Calculated properties

Compound; Symmetry; Method; Formation enthalpy [eV per atom]
BAl4As4Sb; I-4m2; r2SCAN; -0.3
Cs3K2AgSb2; R-3m; rVV10; -0.5